DFT results

Compound	Space group	System	Theory	Remark	Work function Φ [eV]
tetragonal Al4CoY2Ge2 (001)	I4/mmm	9.7 Å thick film	DFT-HSE06	-	2.54
Heusler AlTiZr2 (110)	-	4.8 Å thick film	DFT-HSE06	-	3.66
monoclinic Ge2SbTe4 (110)	C2/m	3.9 Å thick film	DFT-PBEsol	-	4.67
tetragonal Ni2PtMo (100)	I-4m2	7.3 Å thick film	r2SCAN+rVV10	-	5.12
monoclinic PdGeBi (001)	C2/m	15.0 Å thick film	DFT-HSE06	doubtful	4.12
L21 InPd2Ti (110)	-	11.2 Å thick film	r2SCAN+rVV10+SOC	-	4.43
Sc7Ge2Te2	Imm2	(010) surface, 20.6 Å film	optB88-vdW	-	3.84
orthorhombic trinickel aluminide (001)	Pmmn	4.3 Å thick film	DFT-r2SCAN	-	4.87
rhombohedral Zn6Ti (0001)	R-3m	13.8 Å thick film	DFT-HSE06	-	3.77
CuNb2	-	slab model of the (001) surface, roughly 9 Å in thickness, outermost Nb sites occupied by V	HISS	doubtful	3.24
orthorhombic WCr2MnO8 (100)	Cmmm	9.5 Å thick film	DFT-HSE06	not the ground state	6.10
Pt3Ga	-	(101) film, about 9 Å thick	DFT-PBEsol	-	5.23
rhombohedral GaPd2La (11-20)	R-3m	8.8 Å thick film	DFT-HSE06	-	3.73
cubic Mn2TiSb (110)	Fm-3m	4.2 Å thick film	BEEF-vdW	doubtful	4.17
monoclinic Bi4Pt2Rh (001)	C2/m	12.1 Å thick film	DFT-r2SCAN	-	4.26
trigonal Al2MnMo3C2 (11-20)	P3m1	7.4 Å thick film	DFT-PBEsol	-	4.08
tetragonal molybdenum phosphide (110)	I4_1md	4.5 Å thick film	BEEF-vdW	-	5.11
orthorhombic Ru2YCP (100)	Cmcm	3.7 Å thick film	DFT-PBEsol	-	4.25
Sr4ZnIn	P4/mmm	(110) surface, 11.2 Å film	DFT-r2SCAN	-	2.70
tetragonal Ru4TiGe3 (100)	I4/mmm	8.5 Å thick film	DFT-PBEsol	-	4.77
orthorhombic Au3Sb2 (010)	Pbam	16.8 Å thick film	DFT (LDA)	-	4.86
trigonal V3TiC2P2 (11-20)	P3m1	7.6 Å thick film	v2-sregTM	-	4.46
MgPd8	I4/mmm	(100) surface, 16.5 Å film	vdW-DF3-opt1	-	4.99
monoclinic Zn2Ag2Au3 (001)	C2/m	12.6 Å thick film	HISS	-	4.78
MnAlSi	I4mm	(110) surface, 8.5 Å film	vdW-DF-C09	-	4.41
cubic PoSe3 (001)	Im-3m	11.7 Å thick film	WC	-	5.05
LaYInGa	P4mm	(110) surface, 13.0 Å film	DFT-PBEsol	-	3.42
orthorhombic CuY3O (100)	Cmcm	7.1 Å thick film	DFT-r2SCAN	-	2.83
Ti6Ga2O	Fm-3m	(111) surface, 9.3 Å film	DFT-r2SCAN	-	4.36
tetragonal Au4Sc (001)	I4/m	8.1 Å thick film	DFT-PBEsol	-	4.43
CaPdCuGa	R3m	(11-20) surface, 17.1 Å film	DFT-PBEsol	-	3.94
AgMgBa	-	slab model of the (001) surface, thickness ≈ 9 Å, indices referred to the ordered cell, Sr substituted for the outermost Ba	DFT-PBEsol	-	2.59